Computed values

Compound, Symmetry, Case, Method, Remark, Surface energy per unit area [J m-2], experiment
tetragonal GaAs (gallium arsenide), #136, "(100) facet, film 13.8 angstroms in thickness", Tersoff (force field), -, 0.65, "GaAs (F-43m): surface energy 0.73 J/m² (single crystal, (110) face, indentation bend fracture)"
orthorhombic CoAuNa2O4(010) slab, #38, film 7.2 angstroms in thickness, PBEsol, not the ground state, 0.24, -